Relaxed structures from a DFT study of Ga on P's site at the In core of the 30° Shockley partial in InP (F-43m)

They can include metastable forms and reference structures, such as a clean host or a free molecule. Learned potentials proposed many of the starting structures, and made any amorphous part.

The defect in the dipole's cell (GaIn288P287, charge -1), relaxed in r2SCAN:
576
Lattice="22.3452 -20.4671 0.9988 21.172 20.4671 -0.9253 0 0 16.707" pbc="T T T"
P 13.005 9.782 -0.405
In 15.431 10.635 -0.287
In 29.906 10.644 -0.334
P 15.456 13.196 -0.28
P 17.899 6.383 -0.226
P 25.144 6.372 -0.18
In 20.315 7.226 -0.185
In 27.547 7.224 -0.23
P 20.284 9.782 -0.212
P 27.511 9.778 -0.249
In 22.696 10.627 -0.202
P 22.695 13.184 -0.175
In 25.101 14.033 -0.204
In 17.874 14.06 -0.201
P 22.813 2.965 -0.092
In 17.974 3.832 -0.148
In 25.217 3.817 -0.104
P 17.936 16.622 -0.135
P 25.126 16.588 -0.128
In 20.364 17.477 -0.09
In 15.863 0.44 0.038
In 22.945 0.412 0.042
P 13.524 -0.48 0.138
In 13.547 -3.033 0.29
In 27.981 -2.996 0.256
P 30.522 -7.236 0.394
P 32.968 -3.75 0.385
In 11.174 -6.564 0.481
In 32.944 -6.333 0.482
P 11.224 -4.049 0.49
P 8.735 -7.283 0.618
In 6.343 -3.01 0.732
In 35.418 -2.907 0.784
P 6.391 -0.447 0.867
P 42.893 -0.427 1.046
In 4.058 0.466 0.978
In 40.472 0.425 1.058
P 35.584 -0.362 1.186
P 4.407 3.001 1.231
In 6.859 3.83 1.297
P 6.921 6.387 1.414
In 35.912 3.915 1.514
P 9.974 -0.639 1.633
P 35.961 6.462 1.558
In 9.36 7.203 1.614
P 11.894 2.919 1.714
P 33.512 3.135 1.728
P 31.125 9.854 1.749
In 11.794 10.67 1.662
In 14.304 3.822 1.845
P 14.246 6.378 1.763
In 16.669 7.227 1.849
In 31.134 7.314 1.751
P 16.652 9.785 1.811
In 26.311 10.625 1.849
In 28.817 3.835 1.944
P 21.529 6.374 1.912
P 28.758 6.393 1.858
In 23.94 7.221 1.911
P 23.904 9.777 1.885
In 19.069 10.64 1.869
P 19.082 13.201 1.891
P 26.302 13.18 1.872
In 21.497 14.05 1.917
P 19.193 2.972 1.963
P 26.424 2.968 1.994
In 21.604 3.819 1.989
P 21.553 16.609 1.994
In 23.966 17.471 1.981
P 31.243 -0.453 2.053
P 24.161 -0.446 2.142
In 12.245 0.409 2.141
In 19.359 0.424 2.146
In 26.552 0.414 2.137
In 21.924 -16.624 2.224
P 16.956 -0.427 2.188
P 19.514 -17.487 2.263
P 21.999 -14.064 2.32
In 24.416 -13.215 2.331
In 21.991 -6.394 2.339
P 21.924 -3.839 2.267
In 17.103 -2.979 2.298
In 24.337 -2.998 2.283
In 33.503 0.65 2.329
In 17.198 -13.185 2.386
P 24.44 -10.655 2.366
P 17.198 -10.631 2.419
In 19.607 -9.791 2.369
In 26.862 -9.813 2.414
P 26.85 -7.253 2.386
P 19.579 -7.236 2.354
In 14.751 -6.4 2.443
P 14.709 -3.845 2.404
P 29.224 -3.847 2.37
In 31.644 -2.961 2.409
In 29.274 -6.405 2.463
In 9.959 -3.102 2.474
P 31.726 -10.688 2.559
In 12.373 -9.809 2.567
P 12.354 -7.261 2.606
P 34.16 -7.222 2.597
In 7.531 -6.441 2.718
In 36.594 -6.392 2.796
P 7.556 -3.89 2.771
In 7.824 0.428 2.797
P 36.649 -3.831 2.863
In 39.095 -3.003 2.975
P 2.949 -0.436 3.074
In 0.551 0.434 3.106
P 39.358 -0.452 3.175
In 36.969 0.383 3.245
P 8.135 2.927 3.368
P 37.093 2.965 3.548
In 10.593 3.722 3.742
P 10.584 6.307 3.724
In 34.77 7.283 3.667
P 32.347 6.512 3.824
In 13.001 7.211 3.832
P 13.005 9.784 3.769
In 32.386 3.981 3.86
P 17.891 6.369 3.948
P 27.522 9.791 3.933
In 15.429 10.636 3.887
In 29.923 10.657 3.857
P 15.452 13.199 3.896
P 15.53 2.967 3.971
P 30.042 2.965 4.01
In 17.956 3.814 4.032
P 25.155 6.377 4.001
In 20.306 7.225 3.99
In 27.558 7.235 3.952
P 20.283 9.783 3.96
In 22.696 10.635 3.972
P 22.708 13.195 3.996
In 17.875 14.046 3.985
In 25.117 14.052 3.97
P 25.181 16.614 4.042
P 22.825 2.97 4.089
In 25.228 3.82 4.08
P 17.939 16.604 4.07
In 20.359 17.465 4.096
P 27.744 -0.455 4.246
P 20.593 -0.436 4.227
In 15.662 0.423 4.236
In 22.99 0.419 4.232
In 30.134 0.388 4.197
P 23.122 -17.476 4.308
In 25.544 -16.615 4.321
In 18.312 -16.626 4.363
P 25.625 -14.058 4.422
In 20.794 -13.208 4.415
P 23.205 -7.243 4.434
In 18.376 -6.392 4.446
P 18.318 -3.838 4.38
P 25.564 -3.848 4.387
In 20.72 -2.988 4.352
In 27.985 -3.001 4.437
P 13.223 -0.437 4.364
P 18.386 -14.062 4.458
In 28.051 -13.213 4.493
P 20.81 -10.647 4.454
P 28.089 -10.65 4.513
In 16 -9.794 4.52
In 23.225 -9.801 4.451
P 15.973 -7.243 4.514
In 25.626 -6.405 4.464
P 32.986 -3.733 4.548
In 13.474 -2.985 4.471
P 13.598 -10.644 4.622
In 30.518 -9.8 4.627
P 30.531 -7.227 4.569
In 11.108 -6.355 4.668
In 32.952 -6.318 4.658
P 11.055 -3.766 4.684
P 8.729 -7.257 4.803
In 6.426 -3.001 4.897
In 35.463 -2.978 4.973
P 6.731 -0.442 4.985
In 4.285 0.427 5.107
In 33.613 0.643 5.136
P 42.882 -0.442 5.252
In 40.494 0.432 5.307
P 35.87 -0.478 5.387
P 4.442 2.981 5.391
In 6.881 3.814 5.45
P 6.932 6.376 5.576
In 35.965 3.902 5.663
P 35.979 6.451 5.733
In 9.364 7.203 5.781
In 11.793 10.671 5.837
P 11.842 2.882 5.919
P 33.588 3.085 5.906
P 14.231 6.353 5.941
In 31.156 7.268 5.947
P 31.132 9.818 5.931
In 14.273 3.79 6.033
P 28.766 6.381 6.033
In 16.658 7.209 6.021
P 16.65 9.767 5.979
In 19.067 10.627 6.046
In 26.303 10.624 6.023
P 19.193 2.974 6.135
In 28.842 3.82 6.089
P 21.525 6.378 6.085
In 23.934 7.224 6.082
P 23.896 9.779 6.061
P 19.089 13.186 6.068
P 26.291 13.178 6.054
In 21.502 14.044 6.09
In 23.976 17.475 6.141
P 26.443 2.965 6.172
In 21.603 3.823 6.16
P 21.566 16.603 6.167
P 16.97 -0.437 6.285
P 24.193 -0.439 6.34
P 31.513 -0.38 6.257
In 19.364 0.425 6.281
In 26.599 0.412 6.346
P 19.511 -17.476 6.441
In 21.92 -16.614 6.402
P 21.999 -14.055 6.497
In 24.414 -13.2 6.508
P 24.445 -10.641 6.541
In 19.611 -9.789 6.549
P 19.582 -7.233 6.538
In 21.994 -6.391 6.519
P 14.707 -3.856 6.531
P 21.929 -3.835 6.452
P 29.268 -3.818 6.541
In 17.099 -2.988 6.454
In 24.342 -2.993 6.462
In 17.21 -13.184 6.561
P 17.203 -10.631 6.603
In 26.869 -9.798 6.593
P 26.867 -7.237 6.561
In 14.754 -6.409 6.6
In 29.293 -6.381 6.638
In 31.697 -2.917 6.591
In 12.097 0.397 6.558
P 31.727 -10.689 6.733
In 12.369 -9.818 6.702
P 12.354 -7.271 6.695
P 34.158 -7.221 6.775
In 7.519 -6.447 6.907
In 9.92 -3.097 6.91
In 36.598 -6.414 6.989
P 7.521 -3.902 6.992
P 36.655 -3.859 7.072
In 39.088 -2.99 7.168
P 3.014 -0.431 7.165
In 0.624 0.438 7.233
In 7.674 0.444 7.221
P 39.331 -0.435 7.402
In 36.943 0.472 7.485
P 8.086 2.961 7.568
P 9.927 -0.628 7.736
P 37.112 3.021 7.744
In 34.764 7.29 7.833
In 10.558 3.737 7.935
P 10.572 6.315 7.901
P 13.003 9.776 7.941
In 32.426 3.827 8.048
P 32.38 6.4 8.005
In 12.994 7.206 8.006
In 29.905 10.64 8.019
P 15.557 2.972 8.144
P 17.893 6.385 8.126
In 27.547 7.22 8.118
P 20.278 9.784 8.142
P 27.51 9.776 8.103
In 15.435 10.609 8.061
P 15.469 13.163 8.068
P 30.039 2.983 8.194
In 17.968 3.834 8.204
In 25.221 3.819 8.243
P 25.142 6.374 8.172
In 20.309 7.229 8.167
In 22.69 10.631 8.151
P 22.69 13.187 8.18
In 17.883 14.041 8.159
In 25.095 14.037 8.15
P 17.954 16.599 8.244
P 25.121 16.592 8.228
P 22.816 2.967 8.26
In 20.378 17.467 8.273
P 20.546 -0.431 8.402
P 27.89 -0.428 8.418
In 15.856 0.44 8.39
In 22.952 0.414 8.397
In 30.32 0.444 8.364
P 23.141 -17.473 8.471
In 25.562 -16.615 8.479
In 20.703 -2.983 8.526
P 13.518 -0.481 8.49
In 18.343 -16.611 8.556
P 18.398 -14.05 8.639
P 25.633 -14.057 8.587
In 20.805 -13.2 8.597
P 20.82 -10.641 8.631
In 23.233 -9.794 8.629
P 23.217 -7.236 8.609
In 18.362 -6.386 8.623
In 25.636 -6.392 8.637
P 18.296 -3.83 8.557
P 25.584 -3.833 8.559
In 13.543 -3.034 8.643
In 28.006 -2.984 8.6
In 28.061 -13.224 8.66
P 28.091 -10.657 8.686
In 15.984 -9.79 8.695
P 15.953 -7.234 8.693
P 30.53 -7.23 8.745
P 32.984 -3.738 8.74
P 13.572 -10.623 8.794
In 30.518 -9.805 8.803
In 11.17 -6.563 8.834
In 32.951 -6.323 8.841
P 11.22 -4.049 8.842
P 8.733 -7.286 8.972
In 6.338 -3.005 9.086
In 35.455 -2.958 9.161
P 6.389 -0.443 9.221
In 4.053 0.466 9.333
P 42.998 -0.445 9.409
In 40.615 0.431 9.449
P 35.759 -0.428 9.527
P 4.401 3 9.583
In 6.855 3.825 9.649
P 6.917 6.381 9.766
In 35.965 3.917 9.868
P 35.975 6.463 9.902
P 9.969 -0.637 9.984
In 9.357 7.193 9.966
In 11.789 10.651 10.011
P 11.89 2.918 10.067
P 14.242 6.377 10.116
In 31.152 7.28 10.069
P 31.131 9.826 10.088
P 33.601 3.031 10.169
In 14.301 3.821 10.199
P 28.764 6.389 10.2
In 16.667 7.224 10.205
P 16.649 9.78 10.171
P 23.899 9.78 10.237
In 19.066 10.635 10.229
In 26.306 10.628 10.197
P 26.299 13.183 10.224
P 19.186 2.974 10.313
P 26.431 2.966 10.336
In 21.597 3.823 10.334
In 28.823 3.832 10.271
P 21.523 6.377 10.263
In 23.933 7.225 10.258
P 19.081 13.193 10.257
In 21.495 14.046 10.278
In 23.966 17.469 10.342
P 21.554 16.604 10.364
P 16.949 -0.428 10.538
P 24.196 -0.439 10.481
P 31.48 -0.422 10.531
In 12.24 0.408 10.494
In 19.35 0.426 10.493
In 26.601 0.412 10.458
P 19.547 -17.475 10.621
In 21.949 -16.615 10.578
P 21.933 -3.833 10.618
In 17.1 -2.98 10.65
In 24.347 -2.992 10.63
P 22.011 -14.055 10.674
In 17.211 -13.18 10.738
In 24.426 -13.209 10.683
P 24.445 -10.649 10.718
In 19.612 -9.785 10.72
P 19.584 -7.231 10.706
P 26.855 -7.246 10.737
In 21.997 -6.388 10.69
P 29.237 -3.836 10.716
P 17.203 -10.627 10.771
In 26.866 -9.807 10.765
In 14.749 -6.402 10.794
In 29.279 -6.4 10.813
P 14.707 -3.847 10.756
In 9.957 -3.1 10.827
In 31.666 -2.98 10.789
P 31.719 -10.701 10.912
In 12.371 -9.812 10.914
P 34.153 -7.248 10.949
In 33.83 0.558 10.907
P 12.353 -7.264 10.957
In 7.527 -6.436 11.067
In 36.598 -6.447 11.144
P 7.553 -3.886 11.123
P 36.646 -3.913 11.226
In 7.821 0.426 11.154
In 39.07 -3.024 11.336
P 2.967 -0.439 11.443
P 39.472 -0.48 11.518
In 0.574 0.433 11.496
In 37.148 0.458 11.572
P 8.132 2.926 11.723
P 37.17 3.034 11.898
In 34.774 7.284 12.008
In 10.59 3.719 12.096
P 10.582 6.302 12.078
P 13.002 9.777 12.124
In 32.358 3.984 12.178
P 32.348 6.511 12.165
In 12.999 7.205 12.187
In 29.922 10.659 12.185
P 15.528 2.968 12.325
P 17.888 6.371 12.306
P 25.15 6.379 12.344
In 20.305 7.223 12.346
In 27.552 7.239 12.287
P 20.282 9.781 12.319
P 27.521 9.794 12.276
In 15.427 10.63 12.251
In 22.695 10.634 12.328
P 15.447 13.189 12.265
In 17.865 14.047 12.346
In 25.117 14.05 12.326
P 22.817 2.97 12.43
P 30.019 2.987 12.363
In 17.954 3.815 12.386
In 25.217 3.823 12.412
P 22.708 13.193 12.355
P 17.923 16.606 12.437
P 25.184 16.612 12.401
In 30.135 0.422 12.527
In 20.344 17.465 12.458
P 27.759 -0.452 12.586
P 20.587 -0.437 12.567
In 15.66 0.424 12.589
In 22.981 0.419 12.555
P 23.126 -17.476 12.671
In 18.374 -16.575 12.725
In 25.546 -16.62 12.68
P 18.318 -3.838 12.731
P 25.568 -3.842 12.738
In 20.72 -2.989 12.701
P 13.221 -0.437 12.717
P 25.62 -14.064 12.778
P 18.412 -14.022 12.815
In 20.819 -13.185 12.771
In 28.045 -13.227 12.847
P 20.82 -10.629 12.807
In 23.235 -9.791 12.804
P 23.21 -7.235 12.786
In 18.377 -6.391 12.797
In 25.63 -6.4 12.816
In 13.474 -2.985 12.823
In 27.991 -3.003 12.785
P 28.071 -10.668 12.866
In 16 -9.792 12.87
P 30.489 -7.271 12.923
P 15.973 -7.242 12.865
P 32.904 -3.851 12.909
P 13.597 -10.643 12.969
In 30.498 -9.834 12.982
In 11.109 -6.355 13.019
In 32.909 -6.403 13.015
P 11.055 -3.766 13.036
P 8.729 -7.257 13.145
In 35.336 -2.997 13.25
In 6.427 -3.001 13.254
P 6.733 -0.443 13.347
Ga 35.596 -0.456 13.393
In 4.288 0.424 13.478
P 42.868 -0.442 13.628
In 40.473 0.427 13.699
P 4.442 2.978 13.752
In 6.881 3.811 13.808
P 6.929 6.372 13.931
In 35.978 3.922 14.013
In 33.493 0.736 14.147
P 35.973 6.47 14.083
In 9.363 7.196 14.137
In 11.792 10.659 14.195
P 11.843 2.882 14.275
P 33.532 3.238 14.297
P 14.231 6.355 14.299
In 31.134 7.305 14.267
P 16.648 9.772 14.345
P 31.125 9.847 14.268
In 14.274 3.79 14.389
In 28.799 3.845 14.434
P 21.528 6.375 14.438
P 28.752 6.4 14.376
In 16.657 7.212 14.382
In 23.938 7.22 14.434
P 23.9 9.775 14.413
In 19.066 10.629 14.404
In 26.307 10.621 14.374
P 19.086 13.188 14.426
P 26.295 13.174 14.406
In 21.5 14.045 14.448
P 19.194 2.973 14.487
P 26.412 2.969 14.511
In 21.604 3.82 14.511
P 21.563 16.603 14.523
In 23.974 17.474 14.498
P 16.971 -0.436 14.636
In 19.366 0.424 14.629
P 24.15 -0.447 14.669
P 31.325 -0.416 14.671
In 26.538 0.416 14.651
P 19.519 -17.477 14.809
In 21.926 -16.616 14.768
P 21.924 -3.838 14.804
In 17.101 -2.987 14.806
In 24.337 -2.998 14.812
P 22.001 -14.056 14.856
In 17.209 -13.172 14.916
In 24.415 -13.202 14.865
P 24.441 -10.644 14.897
In 19.612 -9.785 14.902
In 26.863 -9.805 14.948
P 19.58 -7.231 14.891
P 26.853 -7.244 14.918
In 21.992 -6.393 14.872
P 14.708 -3.854 14.883
P 29.24 -3.829 14.903
In 31.676 -2.964 14.949
In 12.101 0.398 14.914
P 17.201 -10.62 14.957
P 12.356 -7.269 15.046
In 14.755 -6.407 14.952
In 29.278 -6.395 14.995
P 31.723 -10.698 15.088
In 12.371 -9.816 15.052
P 34.152 -7.239 15.132
In 7.523 -6.452 15.256
In 36.58 -6.382 15.34
P 7.525 -3.906 15.344
In 9.924 -3.098 15.265
P 36.596 -3.826 15.392
In 39.025 -2.969 15.506
P 2.998 -0.431 15.53
In 0.602 0.432 15.608
In 7.68 0.444 15.578
P 39.124 -0.397 15.711
In 36.669 0.551 15.718
P 8.09 2.962 15.925
P 9.931 -0.629 16.094
P 37.088 3.056 16.113
In 34.762 7.3 16.192
In 10.562 3.739 16.291
P 10.575 6.318 16.258
In 32.32 3.986 16.4
P 32.338 6.52 16.354
In 12.997 7.211 16.364
P 15.561 2.972 16.499
P 29.98 3.011 16.534
In 30.081 0.461 16.696
P 23.14 -17.478 16.837
In 25.56 -16.617 16.839
P 20.54 -0.434 16.755
P 27.719 -0.45 16.753
In 18.327 -16.603 16.906
P 25.63 -14.06 16.944
In 20.798 -13.2 16.95
P 18.294 -3.83 16.911
P 25.562 -3.847 16.916
In 20.702 -2.985 16.88
P 18.389 -14.044 16.992
In 28.059 -13.226 17.015
P 28.088 -10.661 17.041
P 20.814 -10.643 16.986
In 23.228 -9.8 16.984
P 15.953 -7.229 17.048
P 23.207 -7.243 16.965
In 18.362 -6.385 16.977
In 25.625 -6.403 16.995
P 13.572 -10.613 17.15
In 15.984 -9.784 17.051
In 30.515 -9.809 17.156
